RPBE on r2SCAN geometries predicts that Ir in an interstitial position in zirconium diboride (ZrB$_2$) [P6/mmm] (remark: not checked against measurements; may not be converged with the cell's size; it pushes an atom of B off its site) has an E$_{sol}$(Ir) vs. bulk Ir of 7.45 eV.
r2SCAN on HSE06 geometries predicts that Ir in an interstitial position in alpha-aluminum oxide [R$\bar{3}$c] (charge 0, spin 1/2, about C1 symmetry, nucleus: Al with 4 O at 1.76 to 2.01 Å and 1 Ir at 2.18 Å, 2.18 Å from the atom with the most spin) (remark: this charge is never the stable one) has a ²⁷Al nuclear quadrupole coupling constant (NQCC) of -22.0 MHz and a site spin magnetisation (Voronoi-cell integration) of -0.018 electrons.
ωB97M-V/SMD//B3LYP-D4 with no outer waters and a literature proton hydration energy gives the aqueous equilibrium [Sr(C2H5O7P2)(H2O)7]⁻ ⇌ [Sr(C2H4O7P2)(H2O)5]²⁻ + 2 H2O + H⁺ (ligand, in any protonation state: 1-hydroxyethane-1,1-diphosphonate) (remark: this method missed its lab check; the method's mean absolute error on like measurements is 4.1 log units) a −log K$_a$ at 25 °C of 9.4 and a ΔG°_rxn(25 °C) of 53.6 kJ/mol.
PBEsol on HSE06 geometries gives Ni on Zn's site in wurtzite ZnO [P63mc] (charge 0, spin 1, about Cs symmetry, nucleus: Zn with 4 O at 1.97 to 1.98 Å, 3.28 Å from the atom with the most spin, mean of 2 alike) a ⁶⁷Zn quadrupolar coupling constant C$_Q$ of 1.61 MHz and a site spin magnetisation (Voronoi-cell integration) of -0.001 electrons.
ωB97M-V/C-PCM//B3LYP-D4 gives the aqueous reaction H14N6Si4 (SMILES N[Si]1(N)N[SiH2]N[SiH2]N[SiH2]N1) + H2O → Si(OH)(NH2)2(NHSiH2NHSiH2NHSiH2NH2) (in pure water, 1 M undissociated molecules, continuum solvation only) (remark: checked against only a few measurements) a G(products) − G(reactants) at 25 °C of -19.3 kJ/mol.
r2SCAN gives VN [Fm-3m] (in shear on (111) along [11-2], other stresses relaxed) (remark: in r2SCAN the structure is unstable, or nearly so, even before it's strained) an E$_{strain}$ at shear strain γ = 1.4% of 1.0 meV per atom, an E$_{strain}$ at shear strain γ = 3.5% of 6.4 meV per atom, an E$_{strain}$ at shear strain γ = 7% of 24.7 meV per atom, an E$_{strain}$ at shear strain γ = 10.5% of 51.6 meV per atom, an E$_{strain}$ at shear strain γ = 14% of 82.6 meV per atom and an E$_{strain}$ at shear strain γ = 17.5% of 119.3 meV per atom.
LAK ΔSCF on r2SCAN geometries gives a Ga atom (neighbours O at 1.93, 1.94, 1.95 and 2.14 Å; H at 1.59 Å; nearest metal Zn at 2.88 Å; 1.59 Å from the defect) at an O vacancy holding one H (charge -1; as H on metal; the missing O was bonded to 1 In, 1 Ga and 1 Zn; nearest metals In at 1.6 Å, Zn at 1.9 Å, Ga at 2.1 Å, Ga at 3.1 Å and Ga at 3.3 Å) in amorphous In-Ga-Zn-O (In:Ga:Zn = 1:2:1) (remark: not checked against measurements; a learned potential made the glass; it may ionize in a larger cell; metals trap two of the electrons, and in HSE06 such forms are almost never as stable as charge +1; includes a lasting rearrangement of the glass; without the cell's charged background, about 0.2 eV higher per unit of positive charge) a Ga 2p XPS binding energy shift vs. the mean over Ga atoms in the defect-free film of 0.08 eV.
RPBE ΔSCF on r2SCAN+rVV10 geometries predicts that a surface Ta atom (bonded to 10 Ta, and to 2 F of the adsorbate; level with the adsorbate-free surface's top heavy atom) beside reacted WF6 (split into F4W (on Ta) and 2 × F (on Ta)) on uncovered (110) face of tantalum (adsorbed at an areal density of 0.81/nm²) (remark: its lab check passed, but had no case like this; other products may be lower) has a Ta 4f7/2 binding energy (referenced to the Fermi level, calibrated to one measured line) of 22.39 eV and an E$_B$(Ta 4f7/2) − E$_B$(substrate Ta 4f7/2) of 0.83 eV.
r2SCAN on HSE06 geometries gives vanadium (V, which isn't a vacancy) on Hf's site in HfSiO4 [I41/amd] (charge -2, spin 3/2, about C2v symmetry, nucleus: V with 6 O at 2.12 to 2.22 Å, part of the defect and with the most spin) (remark: transition-metal guests' couplings missed their lab check; the orbital term is left out, and may be large) a ⁵¹V isotropic HFCC of -130 MHz and a b(⁵¹V) (A$_∥$ = a + 2b) of -3.23 MHz.
optB86b-vdW on r2SCAN geometries predicts that W diffusion via vacancies in palladium silicide (Pd$_2$Si) [P$\bar{6}$2m] (replacing palladium, with a palladium-site vacancy as its partner) (remark: not checked against measurements) has an impurity–vacancy binding energy (positive if attractive) of 0.23 eV.
DD-PBE0 on HSE06 geometries predicts that a Sb-vacancy complex in diamond-cubic germanium [Fd$\bar{3}$m] (at the measured lattice, charge -2, spin 1/2, about Cs symmetry, nucleus: Ge with 4 Ge at 2.45 to 2.46 Å, 4.28 Å from the atom with the most spin, mean of 2 alike) (remark: probably depends on the cell's size; the isotropic part lacks core polarization) has a ⁷³Ge Fermi contact hyperfine interaction of -3.07 MHz and an anisotropic ⁷³Ge hyperfine coupling constant b (A∥ = a + 2b) of -1.11 MHz.
HSE06 gives Ti incorporated on the Hf sublattice neighboring Zr incorporated on the Hf sublattice in ferroelectric orthorhombic hafnia (charge -1, spin 1/2, about C1 symmetry, nucleus: Zr with 7 O at 2.04 to 2.30 Å, part of the defect, 3.73 Å from the atom with the most spin) (remark: hardly checked against measurements for such a metal; the electron may be partly the host's own; the isotropic part lacks core polarization) a Zr-91 spin-dipolar hyperfine constant A$_{dip}$ (A∥ = A$_{iso}$ + 2A_dip) of -0.19 MHz.
HSE06 gives Ti incorporated on the Y sublattice in bixbyite yttria (charge +2, spin 1/2, on the Y site with 6 O at a mean 2.28 Å, about C1 symmetry, nucleus: O with 1 Ti at 1.94 Å and 3 Y at 2.41 to 2.51 Å, 2.98 Å from the atom with the most spin) an a$_{iso}$(¹⁷O) of -4.42 MHz, a ¹⁷O dipolar hyperfine coupling T (A∥ = a$_{iso}$ + 2T) of -5.26 MHz, a nuclear quadrupole coupling constant of ¹⁷O of 2.08 MHz, a quadrupole asymmetry parameter of 0.71, a site spin magnetisation (Voronoi-cell integration) of 0.029 electrons and a site-projected net spin of s character (PAW sphere) of 0.001 electrons.
rev-vdW-DF2//r2SCAN+rVV10 gives HF/fluorinated anatase TiO$_2$(001) at 4.7 HF per nm², with 4.7 terminal F per nm² (A = 1.28 nm² per surface cell) (remark: a rebuilt layer, which a real surface needn't reach) a vacuum potential energy step change from the unmodified surface, relative to the deep-slab potential of -0.63 eV.
r2SCAN on HSE06 geometries gives N incorporated on the O sublattice neighboring Si incorporated on the Hf sublattice in ordered Hf$_{0.5}$Zr$_{0.5}$O$_2$ [Pc] (polar orthorhombic phase, Hf and Zr in alternate (001) planes, charge 0, spin 1/2, on the O site with 2 Hf and 1 Zr at a mean 2.11 Å, about C1 symmetry, nucleus: O with 2 Zr at 2.11 to 2.34 Å and 2 Hf at 2.15 to 2.22 Å, 2.9 Å from the atom with the most spin) (remark: this charge is never the stable one; in a test radical the isotropic part was over 25% off the all-electron value) an a$_{iso}$(¹⁷O) of -7.41 MHz and a ¹⁷O dipolar hyperfine coupling T (A∥ = a$_{iso}$ + 2T) of -3.11 MHz.
r2SCAN predicts that Ge diffusion via vacancies in AlMo$_3$ [Pm$\bar{3}$n] (starting from an Ge_Mo–V_Mo pair, whose minimum-energy arrangement puts Ge on the Al sublattice) (remark: not checked against measurements; the host rearranges differently round the pair and the lone vacancy) has an impurity–vacancy binding energy (positive if attractive) of 1.51 eV.
LAK on r2SCAN geometries gives Ge (Fd-3m) with Mn on 1.56% of the Ge sites (6.8×10²⁰ cm⁻³) (periodic array of neutral dopants, at the undoped r2SCAN lattice, no spin-orbit coupling, conduction band edge taken at L) (remark: not checked against measurements; its carriers are neither clearly free nor bound; the valence band edge is ill-defined) a mean energy of the 2nd-lowest spin-minority Mn d-like level in the CB above the VB edge of 2.80 eV, a bottom of the second-lowest minority-spin Mn d level in the conduction band above the valence band edge of 2.67 eV, an upper edge of the second-lowest minority-spin Mn d level in the conduction band relative to the VBM of 2.93 eV, an electron occupancy of the next-to-lowest minority-spin Mn d level lying in the conduction band of 0.0 % and a Mn projection of the second-lowest Mn d level in the minority-spin conduction band of 36 %.
PBEsol on rescaled r2SCAN geometries gives F trapped at a vacancy of Hf in HfC [Fm-3m] (remark: not checked against measurements; the lone vacancy reconstructs, with host C displaced off the lattice sites) a log₁₀(N$_{vac}$/N$_{host}$) for a trapped F fraction of 0.5 at T = 100 °C of -69.7, a log₁₀(N$_{vac}$/N$_{host}$) for a trapped F fraction of 0.5 at T = 400 °C of -38.2 and a log₁₀(N$_{vac}$/N$_{host}$) for a trapped F fraction of 0.5 at T = 800 °C of -23.6.
r2SCAN+rVV10//rev-vdW-DF2 predicts that atomic H adsorbed on Rh(111) precovered with 1.9 (MeCp) per nm² (1.57 nm² cell) (remark: the same calculation in rev-vdW-DF2 missed its lab check on clean surfaces; the slab's lower magnetic state isn't used) has an E$_{form}$ (ref. H$_2$(g)) of -0.60 eV.
a mean-field microkinetic model on optB88-vdW//rev-vdW-DF2 (worse than guessing on published processes) predicts that thermal ALD of Pt on Pt(111) using PtF6 and (CH3)2NNH2 (doses: 10 Pa for 2 s then 100 Pa for 10 s, with 5 s purges) (remark: this model missed its lab check; no growth of Pt, with solid C favoured; that may be false, as this functional puts deposition too far uphill) has a net growth per cycle of platinum at a deposition temperature of 300 °C of 0.00 atoms/nm².
r2SCAN predicts that hydrogen interstitial defect in amorphous In-Ga-Mg oxide of metal composition In:Ga:Mg = 1:1:1 (H in a hydroxyl, charge state q = +1, hydroxyl O attached to Mg at 1.97 Å and to In at 2.14 Å, next O 1.6 Å from this H) (remark: a learned potential made the glass; this method's wavenumbers just missed their lab check) has an O-H stretching mode frequency (harmonic) of 3165 1/cm, an O–H bond length of 0.991 Å and a q$_{Bader}$(H) of 0.62 e.
r2SCAN+rVV10//rev-vdW-DF2 predicts that the decomposition of CoH(PF$_3$)$_4$* to CoH(PF$_3$)$_3$* + PF$_3$* on PF$_3$-covered Co/Si-terminated CoSi(100) at 2.6 PF$_3$/nm² (lateral cell area: 1.56 nm²) (remark: the same calculation in rev-vdW-DF2 missed its lab check on clean surfaces' barriers; the energy of spin polarization is rev-vdW-DF2's; an earlier saddle may be higher; the slab's lower magnetic state isn't used; the clean surface's value is doubtful) has a transition-state energy relative to that on the clean surface, both referenced to the gas phase of -0.56 eV.
RPBE on rescaled rev-vdW-DF2 geometries gives substitutional Nb at the Ir site 0.3 Å below the Al/Ir-terminated IrAl(110) surface (remark: the same calculation in rev-vdW-DF2 missed its lab check on pure metals) an E$_{sub}$ (Nb replacing Ir, solid Nb and Ir as references) of 1.26 eV and a segregation energy ΔE$_{seg}$ referenced to a like site 4.4 Å beneath the surface (negative values favour this site) of -1.33 eV.
r2SCAN gives gallium antimonide (GaSb) [F$\bar{4}$3m] (tensile axis ∥ [111], all other σ$_{ij}$ = 0) (remark: past the first instability in r2SCAN) a [1$\bar{1}$0] lateral strain at a longitudinal tensile strain of 15% of -1.4 %, a [1$\bar{1}$0] lateral strain at a longitudinal tensile strain of 16% of -1.4 %, a [1$\bar{1}$0] lateral strain at a longitudinal tensile strain of 17.5% of -1.4 % and a [1$\bar{1}$0] lateral strain at a longitudinal tensile strain of 20% of -1.3 %.